formula	system	theory	remark	energy of the segregated solute minus that of the solute on a substitutional site in bulk NiAl [eV]
NiAl(110)/O-terminated α-quartz SiO2(0001) coincidence interface with Co substituted on Ni sites	substituting on the most open Ni site, one solute atom per 1.74 nm², matched at 15:8 surface cells, rotated by 30°, SiO2 strained by 2.9% and 0.8%	r²SCAN	not checked against measurements; an idealized interface, with no sites tried inside the SiO2; the partner has distorted	0.22